{"formula": "Cu15In4", "sg": "P4/mmm, #123", "xc": "HISS", "density of states N(E) averaged over approximately E_F ± 0.4 eV [states/eV per atom]": 0.234}
{"formula": "AgAlPdPt", "sg": "P4mm, #99", "xc": "r2SCAN", "density of states N(E) averaged over approximately E_F ± 0.4 eV [states/eV per atom]": 0.256}